Calculated properties

rutile-structured TiO2, epitaxial (101) film, -0.5% in-plane biaxial strain, P21/c symmetry / DFT-LDA (remark: not checked against measurements) / energy cost of straining the stress-free cell: 1.8 meV per formula unit / mean of the two in-plane principal stresses (tension taken as positive): -2.0 GPa
chlorine-transfer step Cp2ScCl* + Al(CH3)3* → Cp2Sc* + Al(CH3)3Cl* on Al3Sc(111) with Al/Sc termination / harmonic transition-state theory on optB88-vdW//rev-vdW-DF2 (remark: the same calculation in rev-vdW-DF2 missed its lab check on barriers; a lower path, on which other bonds change too, may exist; only an estimate, as no saddle converged) / log₁₀(k1/s⁻¹), forward step, per site with θ = 1 for each adsorbed reactant, T = 200 °C: 6.9 / log₁₀(k1/s⁻¹), forward step, per site with θ = 1 for each adsorbed reactant, T = 300 °C: 8.0 / log₁₀(k1/s⁻¹), forward step, per site with θ = 1 for each adsorbed reactant, T = 400 °C: 8.7
Si-I, substitutional yttrium impurity, charge 0, spin 1/2, about C1 symmetry, nucleus: Y with 6 Si at 2.70 to 3.31 Å, part of the defect, 2.8 Å from the atom with the most spin / HSE (remark: sensitive to the k-mesh) / spin-up minus spin-down electron count in the atom's Voronoi cell: 0.047 electrons / net p-electron spin within the atom's projector augmented-wave sphere: 0.039 electrons / d-projected spin magnetization within the atom's PAW sphere: 0.024 electrons / f-orbital spin population in the atom's PAW sphere: 0.002 electrons
am-HfO2 with a surface OH concentration of 6.7 per nm², C atom (bonded to 3 H and Si; one of 2 alike) of intact adsorbed SiMe2(NMe2)2, surface concentration Γ = 0.84 nm⁻² / PBEsol ΔSCF on r2SCAN+rVV10 geometries (remark: its lab check passed, but had no case like this; one small patch, and a learned potential made the glass) / C 1s core-level binding energy (CLBE, from the surface's pre-adsorption vacuum level, aligned to one measured peak): 288.64 eV
methylated a-SiO2 (SiOCH model) with 2.8 Si-CH3 and 1.4 OH per nm², reaction O-H* + Ru(EtCp)(dmpd) → O-Ru(EtCp)* + Hdmpd (Ru(EtCp)(dmpd) = (2,4-dimethylpentadienyl)(ethylcyclopentadienyl)ruthenium) at a full inhibitor layer of butylphosphonic acid (bound by BuPO3H2 + OH* → PC4H10O3* + H2O; 0.7 per nm²), supercell area of 1.45 nm² / r2SCAN+rVV10 (remark: one patch of a glass that a learned potential made; the slab may have a lower form) / transition-state H–C distance (reacting atoms): 1.42 Å / transition-state Ru–O distance (reacting atoms): 2.16 Å / transition-state O–H distance (reacting atoms): 1.19 Å / shortest reacting Ru–C distance at the TS (of 5): 2.15 Å / longest reacting Ru–C distance at the TS (of 5): 3.48 Å
gaseous SnCl3(NC4H8), name: trichloro(pyrrolidino)tin / binary-encounter-Bethe (BEB) theory on Hartree-Fock orbitals with an ωB97M-V threshold (remark: not checked against measurements) / electron-impact total ionization cross section (TICS) at 70 eV: 23.4 Å² / electron-impact total ionization cross section (TICS) at 100 eV: 22.7 Å² / electron-impact total ionization cross section (TICS) at 200 eV: 17.9 Å² / electron-impact total ionization cross section (TICS) at 500 eV: 10.4 Å² / electron-impact total ionization cross section (TICS) at 1000 eV: 6.25 Å²
beta-Ga2O3 (space group C2/m), P on O's site, charge +1, on the O site with 3 Ga at 1.84 to 1.94 Å, atom: P with 1 O at 1.74 Å and 3 Ga at 2.22 to 2.24 Å, part of the defect / PBEsol ΔSCF on r2SCAN geometries (remark: such values missed their lab check, which had only other elements) / P 2p core-level shift with respect to P_Ga in the +2 charge state: -4.09 eV
amorphous HfSiO4, reaction Hf-O + H2 → Hf-H + H-O of one molecule with one Hf-O bond, at one 2.24 Å bond picked as typical, with the attacked Hf bonded to 6 O, and the leaving O to 1 Si and 2 Hf at angles of 104° and 127° to the bond / PBE0-D3(BJ) on r2SCAN+rVV10 geometries (remark: barely checked against measurements; a learned potential made the glass; probably about 0.2 eV too low, to judge by coupled cluster on molecules; the search is unsure in glasses with a metal; the attacked bond doesn't fully break) / energy of the transition state with respect to the separated reactants (free molecule and glass): 2.00 eV / E_act with respect to the molecule's most favorable state next to the bond: 2.10 eV
O-deficient site (V_O) with added H close to the a-Al2O3/a-InGaZnO4 interface, at a depth of 0.4 Å in amorphous Al2O3 from interface 2 / TASK (remark: one site in one model; a metastable level in HSE06; the passivant doesn't stay bonded at the defect; includes a wider rearrangement of the stack; the same calculation in HSE06 missed its lab check) / (+2/+1) charge transition level above the a-InGaZnO4 VBM: 0.82 eV
amorphous In-Ga-Zn-O (In:Ga:Zn = 2:1:1), In atom (with a share of the trapped electrons; neighbours O at 2.09, 2.20, 2.21 and 2.30 Å; nearest metal In at 2.90 Å; 2.8 Å from the defect) at an O vacancy holding one H (charge -1; as H on metal; the missing O was bonded to 3 In and 1 Zn; nearest metals Zn at 1.9 Å, In at 2.2 Å, In at 2.2 Å, In at 2.8 Å and Zn at 3.5 Å) / LAK on r2SCAN geometries (remark: such values missed their lab check, which had only other elements; a learned potential made the glass; it may ionize in a larger cell; metals trap two of the electrons, and in HSE06 such forms are almost never as stable as charge +1) / ¹¹⁵In C_Q: 371 MHz / η (EFG): 0.15
SiGe (F-43m) with In on 1.56% of the Si sites (3.7×10²⁰ cm⁻³), ordered alloy, periodic array of neutral dopants, at the undoped r2SCAN lattice, no spin-orbit coupling / TASK on r2SCAN geometries (remark: the same calculation in HSE06 missed its lab check) / optical effective mass m*_opt (undoped host, rigid bands, same hole concentration): 0.273 m_0 / unscreened ħω_p (undoped host, rigid bands, same hole concentration): 1.36 eV
clean TiN(100), reaction MoCl5 → MoCl4* + Cl* at a full inhibitor layer of aniline (bound by aniline → C6H6N* + ½ H2; 4.5 per nm²), less one molecule per cell,, A = 1.78 nm², P = 10 Pa / transition-state theory on rev-vdW-DF2//r2SCAN+rVV10 (remark: not checked against measurements; from a constrained structure, not a true saddle; the top may be a constrained point on the way into the layer; with estimated vibrations) / decadic logarithm of the reverse reaction rate constant, k in s⁻¹, at 400 °C: -8.8 / log10 of the reaction probability per impingement at T = 400 °C: -0.2